We ran HSE06 on r2SCAN geometries on an O atom (bonded to 1 In and 2 Ga; 3.05 Å from the defect) at an O vacancy (charge +2; the missing O was bonded to 2 In, 1 Ga and 1 Zn; nearest metals Ga at 2.1 Å, In at 2.3 Å, Zn at 2.6 Å, In at 3.1 Å and Zn at 3.3 Å) in a-In–Ga–Zn–O with cation ratio In:Ga:Zn = 1:2:1 (remark: such values missed their lab check; a learned potential made the glass) and found that its quadrupole coupling C_Q of ¹⁷O is 5.90 MHz.

When an O atom (bonded to 1 In and 2 Zn at 1.87 to 2.11 Å) in amorphous In-Zn-O with In:Zn = 1:1 (non-defective cell, melt-quench realization 5) is calculated with r2SCAN (remark: such values missed their lab check; a learned potential made the glass), the quadrupole coupling C_Q of ¹⁷O is 5.14 MHz and the field-gradient asymmetry η is 0.56.

When an O atom (bonded to 4 Zn; 3.08 Å from the defect) at an O vacancy holding two H (charge +2; as one H on metal and a hydroxyl; the missing O was bonded to 1 Ga and 3 Zn; nearest metals Ga at 1.7 Å, Zn at 2.1 Å, Zn at 2.1 Å, Zn at 2.3 Å and Zn at 3.4 Å) in amorphous Ga-Zn oxide (Ga:Zn = 1:5) is calculated with r2SCAN (remark: such values missed their lab check; a learned potential made the glass), the quadrupole coupling C_Q of ¹⁷O is -1.38 MHz and the field-gradient asymmetry η is 0.77.

When an O atom (bonded to 2 Ga; 2.69 Å from the defect) at an O vacancy with one H 2.8 Å away (charge -1; as H on metal; the missing O was bonded to 2 Ga and 1 Zn; the metals nearest to the vacant site are Ga at 1.5 Å, Ga at 1.5 Å, Zn at 2.6 Å, Ga at 3.5 Å and Zn at 3.5 Å) in amorphous Ga-Zn-O with Ga:Zn = 2:1 is calculated with HSE06 on r2SCAN geometries (remark: such values missed their lab check; a learned potential made the glass; metals trap two of the electrons; the sign means little, as η is near 1), the quadrupole coupling C_Q of ¹⁷O is -5.41 MHz.

When an O atom (bonded to 1 In, 1 Ga and 1 Zn; to 2 Ga and 1 Zn without the defect; 2.79 Å from the defect) at interstitial H (charge +1; as a hydroxyl; nearest metals Ga at 2.3 Å, In at 2.5 Å, Zn at 2.5 Å, In at 2.8 Å and In at 3.4 Å) in amorphous InGaZnO₄ is calculated with LAK on r2SCAN geometries (remark: such values missed their lab check; a learned potential made the glass; includes a lasting rearrangement of the glass; the sign means little, as η is near 1), the quadrupole coupling C_Q of ¹⁷O is 4.22 MHz.

When an O atom (bonded to 2 In and 2 Ga; 2.48 Å from the defect) at an O vacancy holding one H (charge +1; as H on metal; the missing O was bonded to 3 In and 1 Ga; nearest metals In at 2.1 Å, In at 2.3 Å, In at 2.3 Å, Ga at 2.4 Å and Ga at 3.7 Å) in a-In–Ga–Zn–O with cation ratio In:Ga:Zn = 3:2:1 is calculated with LAK on r2SCAN geometries (remark: such values missed their lab check; a learned potential made the glass; the sign means little, as η is near 1), the quadrupole coupling C_Q of ¹⁷O is 3.18 MHz.

We ran HSE06 on r2SCAN geometries on an O atom (bonded to 2 Ga and 1 Zn; 3.48 Å from the defect) at interstitial H (charge +1; as a hydroxyl; nearest metals Zn at 2.4 Å, Zn at 2.5 Å, Zn at 2.6 Å, Zn at 3.2 Å and Zn at 3.2 Å) in amorphous Ga-Zn-O with Ga:Zn = 1:2 (remark: such values missed their lab check; a learned potential made the glass) and found that its quadrupole coupling C_Q of ¹⁷O is 5.60 MHz.

We ran r2SCAN on an O atom (bonded to 3 Ga at 1.84 to 2.01 Å) in amorphous In-Ga-O with In:Ga = 1:1 (non-defective cell, melt-quench realization 5) (remark: such values missed their lab check; a learned potential made the glass) and found that its quadrupole coupling C_Q of ¹⁷O is 5.14 MHz and its field-gradient asymmetry η is 0.65.

We ran HSE06 on r2SCAN geometries on an O atom (bonded to 2 Ga and 1 Zn; 2.67 Å from the defect) at an O vacancy (charge 0; the missing O was bonded to 1 Ga and 3 Zn; nearest metals Zn at 1.5 Å, Zn at 1.6 Å, Zn at 1.9 Å, Ga at 1.9 Å and Zn at 3.7 Å) in amorphous Ga-Zn-O with Ga:Zn = 1:1 (remark: such values missed their lab check; a learned potential made the glass) and found that its quadrupole coupling C_Q of ¹⁷O is 5.09 MHz.

When an O atom (bonded to 3 Ga at 1.81 to 1.99 Å) in amorphous Ga₂O₃ (non-defective cell, melt-quench realization 7) is calculated with r2SCAN (remark: such values missed their lab check; a learned potential made the glass), the quadrupole coupling C_Q of ¹⁷O is 4.62 MHz and the field-gradient asymmetry η is 0.66.

We ran r2SCAN on an O atom (bonded to 1 In and 2 Ga at 1.90 to 2.10 Å) in amorphous In-Ga-O with In:Ga = 1:2 (non-defective cell, melt-quench realization 4) (remark: such values missed their lab check; a learned potential made the glass) and found that its quadrupole coupling C_Q of ¹⁷O is 5.33 MHz and its field-gradient asymmetry η is 0.72.

We ran r2SCAN on an O atom (bonded to 1 Ga and 3 Zn; 3.18 Å from the defect) at an O vacancy (charge +2; the missing O was bonded to 1 Ga and 3 Zn; nearest metals Zn at 2.3 Å, Zn at 2.5 Å, Zn at 2.6 Å, Ga at 2.8 Å and Zn at 3.2 Å) in a-In–Ga–Zn–O with cation ratio In:Ga:Zn = 1:3:6 (remark: such values missed their lab check; a learned potential made the glass; includes a lasting rearrangement of the glass) and found that its quadrupole coupling C_Q of ¹⁷O is -3.40 MHz and its field-gradient asymmetry η is 0.42.

We ran HSE06 on r2SCAN geometries on an O atom (bonded to 3 In and 1 Ga; 2.75 Å from the defect) at interstitial H (charge +1; as a hydroxyl; nearest metals In at 2.5 Å, In at 2.6 Å, Ga at 2.6 Å, Zn at 2.7 Å and In at 2.7 Å) in amorphous In-Ga-Zn oxide (In:Ga:Zn = 2:1:3) (remark: such values missed their lab check; a learned potential made the glass) and found that its quadrupole coupling C_Q of ¹⁷O is 2.06 MHz.

When an O atom (bonded to 1 In, 1 Ga and 2 Zn; 2.80 Å from the defect) at interstitial H (charge -1; as H on metal; nearest metals In at 1.8 Å, In at 2.1 Å, Zn at 2.2 Å, Zn at 2.4 Å and Zn at 3.2 Å) in a-In–Ga–Zn–O with cation ratio In:Ga:Zn = 1:1:4 is calculated with LAK on r2SCAN geometries (remark: such values missed their lab check; a learned potential made the glass; usually not the lowest form at this charge), the quadrupole coupling C_Q of ¹⁷O is 2.67 MHz.

We ran HSE06 on r2SCAN geometries on an O atom (bonded to 1 In, 1 Ga and 1 Zn; 3.78 Å from the defect) at an O vacancy (charge 0; the missing O was bonded to 3 In; nearest metals In at 1.9 Å, In at 1.9 Å, In at 2.3 Å, Zn at 3.5 Å and Zn at 3.5 Å) in amorphous In-Ga-Zn oxide (In:Ga:Zn = 3:1:2) (remark: such values missed their lab check; a learned potential made the glass) and found that its quadrupole coupling C_Q of ¹⁷O is 4.15 MHz.

We ran r2SCAN on an O atom (bonded to 1 Ga and 2 Zn at 1.82 to 1.89 Å) (the higher in coupling of 2 such) in amorphous In-Ga-Zn oxide (In:Ga:Zn = 1:1:2) (defect-free, quenched sample 7) (remark: such values missed their lab check; a learned potential made the glass) and found that its quadrupole coupling C_Q of ¹⁷O is 5.65 MHz and its field-gradient asymmetry η is 0.67.

When an O atom (bonded to 2 In and 2 Ga; 3.63 Å from the defect) at an O vacancy (charge +2; the missing O was bonded to 3 In; nearest metals In at 1.8 Å, In at 2.1 Å, In at 2.5 Å, In at 3.3 Å and Ga at 3.3 Å) in amorphous In-Ga-O with In:Ga = 2:1 is calculated with r2SCAN (remark: such values missed their lab check; a learned potential made the glass; includes a lasting rearrangement of the glass), the quadrupole coupling C_Q of ¹⁷O is -3.45 MHz and the field-gradient asymmetry η is 0.37.

When an O atom (bonded to 2 In and 2 Zn; 3.59 Å from the defect) at an O vacancy (charge +2; the missing O was bonded to 1 In and 4 Zn; nearest metals Zn at 2.0 Å, Zn at 2.1 Å, Zn at 2.3 Å, In at 2.4 Å and Zn at 3.0 Å) in amorphous In-Zn-O with In:Zn = 1:3 is calculated with LAK on r2SCAN geometries (remark: such values missed their lab check; a learned potential made the glass; includes a lasting rearrangement of the glass; the sign means little, as η is near 1), the quadrupole coupling C_Q of ¹⁷O is -1.00 MHz.

We ran LAK on r2SCAN geometries on an O atom (bonded to 1 In and 2 Zn; 3.57 Å from the defect) at an O vacancy (charge +2; the missing O was bonded to 3 In and 1 Zn; nearest metals Zn at 2.1 Å, In at 2.4 Å, In at 2.5 Å, In at 2.6 Å and In at 3.1 Å) in amorphous In-Zn-O with In:Zn = 5:1 (remark: such values missed their lab check; a learned potential made the glass) and found that its quadrupole coupling C_Q of ¹⁷O is -3.14 MHz.

When an O atom (bonded to 2 Ga and 1 Zn; 3.18 Å from the defect) at an O vacancy (charge 0; the missing O was bonded to 2 Ga and 1 Zn; nearest metals Zn at 1.6 Å, Ga at 1.7 Å, Ga at 1.7 Å, Ga at 3.2 Å and Ga at 3.7 Å) in amorphous Ga-Zn-O with Ga:Zn = 5:1 is calculated with LAK on r2SCAN geometries (remark: such values missed their lab check; a learned potential made the glass), the quadrupole coupling C_Q of ¹⁷O is 5.54 MHz.

When an O atom (bonded to 1 In and 3 Zn; 2.82 Å from the defect) at interstitial H (charge -1; as H on metal; nearest metals In at 1.8 Å, In at 2.0 Å, Zn at 2.9 Å, Zn at 3.1 Å and In at 3.4 Å) in amorphous In-Zn-O with In:Zn = 2:1 is calculated with HSE06 on r2SCAN geometries (remark: such values missed their lab check; a learned potential made the glass; usually not the lowest form at this charge), the quadrupole coupling C_Q of ¹⁷O is 1.83 MHz.

We ran HSE06 on r2SCAN geometries on an O atom (bonded to 3 In and 1 Zn; 2.75 Å from the defect) at an O vacancy holding one H (charge +1; as H on metal; the missing O was bonded to 1 In, 1 Ga and 1 Zn; nearest metals Ga at 1.8 Å, Zn at 2.0 Å, In at 2.2 Å, In at 3.3 Å and In at 3.7 Å) in amorphous In-Ga-Zn oxide (In:Ga:Zn = 10:1:1) (remark: such values missed their lab check; a learned potential made the glass; the structure isn't a minimum in HSE06; the sign means little, as η is near 1) and found that its quadrupole coupling C_Q of ¹⁷O is 2.08 MHz.

When an O atom (bonded to 2 In and 2 Zn; 3.00 Å from the defect) at interstitial H (charge -1; as a hydroxyl; nearest metals Zn at 2.4 Å, Zn at 2.4 Å, Zn at 2.6 Å, Zn at 2.8 Å and In at 2.9 Å) in amorphous In-Zn-O with In:Zn = 1:5 is calculated with LAK on r2SCAN geometries (remark: such values missed their lab check; a learned potential made the glass; it may ionize in a larger cell; metals trap two of the electrons, and in HSE06 such forms are almost never as stable as charge +1), the quadrupole coupling C_Q of ¹⁷O is 2.80 MHz.

When an O atom (bonded to 3 In and 1 Zn; 3.58 Å from the defect) at an O vacancy with one H 4.0 Å away (charge -1; as H on metal; the missing O was bonded to 2 In and 2 Zn; the metals nearest to the vacant site are Ga at 1.6 Å, In at 1.6 Å, Zn at 2.1 Å, Ga at 3.2 Å and Zn at 3.4 Å) in a-In–Ga–Zn–O with cation ratio In:Ga:Zn = 3:1:1 is calculated with r2SCAN (remark: such values missed their lab check; a learned potential made the glass; it may ionize in a larger cell; metals trap two of the electrons, and in HSE06 such forms are almost never as stable as charge +1), the quadrupole coupling C_Q of ¹⁷O is 2.10 MHz and the field-gradient asymmetry η is 0.10.

When an O atom (bonded to 1 In and 2 Ga; 3.20 Å from the defect) at interstitial H (charge +1; as a hydroxyl; nearest metals In at 2.6 Å, In at 2.6 Å, In at 2.6 Å, In at 2.8 Å and In at 3.2 Å) in amorphous In-Ga-O with In:Ga = 3:1 is calculated with HSE06 on r2SCAN geometries (remark: such values missed their lab check; a learned potential made the glass; includes a lasting rearrangement of the glass), the quadrupole coupling C_Q of ¹⁷O is 5.45 MHz.

When an O atom (bonded to 2 In and 1 Ga; 3.30 Å from the defect) at an O vacancy holding two H (charge 0; as two H on metals; the missing O was bonded to 3 Ga; nearest metals Ga at 1.9 Å, Ga at 2.0 Å, Ga at 2.1 Å, Ga at 3.7 Å and Ga at 3.9 Å) in amorphous In-Ga oxide (In:Ga = 1:5) is calculated with HSE06 on r2SCAN geometries (remark: such values missed their lab check; a learned potential made the glass), the quadrupole coupling C_Q of ¹⁷O is 5.88 MHz.

We ran LAK on r2SCAN geometries on an O atom (bonded to 3 In and 1 Ga; 3.11 Å from the defect) at an O vacancy holding one H (charge +1; as H on metal; the missing O was bonded to 1 In, 1 Ga and 1 Zn; nearest metals In at 1.7 Å, Zn at 2.1 Å, Ga at 2.4 Å, In at 3.2 Å and In at 3.4 Å) in a-In–Ga–Zn–O with cation ratio In:Ga:Zn = 2:3:1 (remark: such values missed their lab check; a learned potential made the glass; includes a lasting rearrangement of the glass; the sign means little, as η is near 1) and found that its quadrupole coupling C_Q of ¹⁷O is 2.27 MHz.

When an O atom (bonded to 1 In and 2 Ga; 3.98 Å from the defect) at interstitial H (charge -1; as a hydroxyl; nearest metals Zn at 2.4 Å, Zn at 2.4 Å, Zn at 2.4 Å, Ga at 2.6 Å and In at 2.7 Å) in a-In–Ga–Zn–O with cation ratio In:Ga:Zn = 1:3:2 is calculated with LAK on r2SCAN geometries (remark: such values missed their lab check; a learned potential made the glass; metals trap two of the electrons, and in HSE06 such forms are almost never as stable as charge +1; includes a lasting rearrangement of the glass), the quadrupole coupling C_Q of ¹⁷O is 4.59 MHz.

We ran r2SCAN on an O atom (bonded to 4 In at 2.14 to 2.28 Å) in amorphous In-Ga-Zn oxide (In:Ga:Zn = 4:1:1) (defect-free, quenched sample 7) (remark: such values missed their lab check; a learned potential made the glass) and found that its quadrupole coupling C_Q of ¹⁷O is -2.29 MHz and its field-gradient asymmetry η is 0.86.

We ran r2SCAN on an O atom (bonded to 1 In and 3 Zn; 2.85 Å from the defect) at interstitial H (charge -1; as H on metal; nearest metals Zn at 1.6 Å, Zn at 1.7 Å, In at 3.1 Å, In at 3.4 Å and Zn at 3.4 Å) in a-In–Ga–Zn–O with cation ratio In:Ga:Zn = 5:1:6 (remark: such values missed their lab check; a learned potential made the glass; usually not the lowest form at this charge; includes a lasting rearrangement of the glass) and found that its quadrupole coupling C_Q of ¹⁷O is -2.45 MHz and its field-gradient asymmetry η is 0.26.